Calculated properties

RPBE//rev-vdW-DF2 gives the reaction Al(C2H5)2* → Al(C2H5)* + C2H5* on Al-terminated Al3Ta(110) (remark: no saddle was found on the path; the top lies below the separated reactants or products) an energy of the highest point on the proposed path relative to the adsorbed reactant of 0.10 eV.
HSE06 ΔSCF on r2SCAN+rVV10 geometries gives a surface O atom (bonded to H and Si; donating an H bond to O; 0.3 Å below the surface's top heavy atom; one of 8 alike) of (101) face of alpha-cristobalite SiO2 carrying 4.9 hydroxyls per square nanometre as single silanols (remark: its lab check passed, but had no case like this) an O 1s BE (vs. E_vac, one-point calibration to experiment) of 538.51 eV and an O 1s CLS relative to the substrate component of 0.55 eV.
r2SCAN-D4//PBE0-D3(BJ) gives the gas-phase reaction Y(NMe2)3 + NH3 → Y(NH2)(NMe2)2 + HNMe2 (remark: not checked against measurements) an enthalpy of reaction at 298 K of -1.9 kJ mol⁻¹.
harmonic transition-state theory on rev-vdW-DF2 gives the reaction cyclo[CH2CH2CHCHCH]* → CpH* + H* on Ru/Si-terminated CsCl-type RuSi(110) (remark: this method missed its lab check on barriers) a base-10 logarithm of the forward reaction rate constant in s⁻¹ at 200 °C of 7.6, a base-10 logarithm of the forward reaction rate constant in s⁻¹ at 300 °C of 8.6, a base-10 logarithm of the forward reaction rate constant in s⁻¹ at 400 °C of 9.4 and a log10 of the reverse reaction rate per site in s⁻¹ at unit coverages and 300 °C of 7.4.
LAK + Landauer transport predicts that P at the Σ9 (114)[1-10] symmetric tilt grain boundary in bcc Mo (substituting for Mo, 2.37 solute atoms per nm²) (remark: the same calculation in r2SCAN missed its lab check on pure metals' clean boundaries; the functionals differ widely on the added resistance; may not be converged) has a solute contribution to the specific grain boundary resistance of -0.064 fΩ m², an area-specific resistance of 0.895 fΩ m², a mean electron reflectivity of 51.4 % and a Landauer conductance divided by cross-sectional area of 0.5749 ×10¹⁵ S/m².
RPBE//rev-vdW-DF2 predicts that the reaction CH2OH* → HCHO* + H* on Al-terminated γ-TiAl(110) has a forward activation barrier from the adsorbed reactant of 0.71 eV.
DFT (PBEsol) gives boron hopping between interstitial positions in fcc aluminium (path: the lowest for long-range travel) (remark: this method missed its lab check) a migration barrier at a hydrostatic volumetric strain of -1.5% of 0.917 eV, a migration barrier at a hydrostatic volumetric strain of +1.5% of 0.848 eV, a migration energy at -2% biaxial strain in the (111) plane for the most favorable orientation of 0.795 eV, a migration energy at +2% biaxial strain in the (111) plane for the most favorable orientation of 0.728 eV, a lowest migration barrier over all orientations with uniaxial stress along [100] giving -1% strain of 0.813 eV and a lowest migration barrier over all orientations with uniaxial stress along [100] giving +1% strain of 0.827 eV.
HSE06 on r2SCAN geometries gives an O atom (bonded to 1 In, 1 Ga and 1 Zn; to 2 In, 1 Ga and 1 Zn without the defect; 3.72 Å from the defect) at an O vacancy holding one H (charge +1; as H on metal; the missing O was bonded to 2 In and 1 Ga; nearest metals Ga at 1.8 Å, In at 2.3 Å, In at 2.4 Å, Ga at 3.3 Å and In at 3.4 Å) in InGaZnO4 (amorphous, low density, 5.24 g/cm³) (remark: such values missed their lab check; a learned potential made the glass) a ¹⁷O QCC (C_Q) of -4.57 MHz.
transition-state theory on r2SCAN+rVV10 gives one He atom in amorphous Nb2O5 (at one cell's bottleneck, in a ring of 6 Nb and 6 O atoms, centred 1.99 Å from the nearest atom of the undisturbed glass, closest contact He to O 2.20 Å) (remark: not checked against measurements; a learned potential made the glass; uncertain by an order of magnitude or more; a real film may be far more permeable) a log10 of that cell's dilute-gas permeability in mol/(m s Pa) at 25 °C of -23.6, a log10 of that cell's dilute-gas permeability in mol/(m s Pa) at 200 °C of -19.8 and a log10 of that cell's dilute-gas permeability in mol/(m s Pa) at 400 °C of -17.9.
HSE06 (partly with r2SCAN force constants) + T-matrix and Boltzmann transport gives the point defect Ir_Al in corundum (aluminum(III) oxide) (neutral, averaged over directions) (remark: the same calculation in r2SCAN missed its lab check) a k_L (300 K, defect conc. 1e17 cm⁻³) of 37.3 W/(m K), a 300 K lattice thermal conductivity at a defect density of 1E18 cm-3 of 37.0 W/(m K), a κ_lat(300 K) at a defect concentration of 1×10¹⁹ cm⁻³ of 34.6 W/(m K), a phonon thermal conductivity at 300 K and a defect density of 1 × 10²⁰ cm⁻³ of 24.7 W/(m K) and a phononic thermal conductivity at 300 K with 1 × 10²¹ defects per cubic centimetre of 10.7 W/(m K).
HSE06 on r2SCAN geometries predicts that an O atom (bonded to 2 Ga and 1 Zn; 3.55 Å from the defect) at an O vacancy (charge +2; the missing O was bonded to 1 Ga and 2 Zn; nearest metals Zn at 2.3 Å, Zn at 2.6 Å, Zn at 2.7 Å, Zn at 2.7 Å and Ga at 3.1 Å) in Ga-Zn-O in the amorphous phase (Ga:Zn at. ratio 1:5) (remark: such values missed their lab check; a learned potential made the glass; includes a lasting rearrangement of the glass) has a ¹⁷O QCC (C_Q) of 5.53 MHz.
transition-state theory on rev-vdW-DF2//r2SCAN+rVV10 predicts that the reaction [C6H15O3Si]* + RuCp2 → C5H5* + [C6H15O3Si]Ru(C5H5)* (RuCp2 = bis(cyclopentadienyl)ruthenium) at a full inhibitor layer of trimethoxy(propyl)silane (bound by Si(nPr)(OMe)3 → SiC6H15O3* + ½ H2; 1.9 per nm²) on Ru (0001), bare (1.57 nm² cell, gas at 10 Pa) (remark: not checked against measurements; a structure isn't fully relaxed; from a constrained structure, not a true saddle; with estimated vibrations) has a log10 of the surface reaction rate constant relative to the adsorbed state, k in s⁻¹, T = 250 °C of -30.7.